monoclinic CdCa5 (No. 12)
functional: PET-OMat-S (machine-learned potential)
remark: without LO-TO splitting
highest optical phonon frequency at Γ: 158 1/cm

In4SnSe8 (R3m), +3% uniaxial strain along [1-100]
functional: HSE06
calculated lowest direct band-gap energy E_dir: 0.415 eV

monoclinic CaOF (No. 12)
functional: LDA
CBM effective mass: 1.33 mₑ

orthorhombic Pd2CeCaAs2 (No. 58)
functional: PBEsol
volumetric mass density: 7.413 g/cm3
mean nearest-neighbor separation: 2.671 angstrom

orthorhombic NpLi3S4 (No. 69)
functional: N12
remark: doubtful: it includes the strain energy of another functional's geometry
enthalpy of formation: -1.16 eV per atom

cubic manganese aluminum (MnAl) (No. 221), +1% biaxial strain in the (110) plane, other dimensions held
functional: HSE06
calculated band gap Eg: 0.00 eV

Pb5STe4 (R-3m)
functional: PBEsol
CBM effective mass: 0.12 mₑ

orthorhombic MgSnPbTe3 (No. 44), +3% biaxial strain in the (100) plane, other dimensions held
functional: PBEsol
strain energy: 16.88 meV per atom
average in-plane stress (tensile positive): 2.778 GPa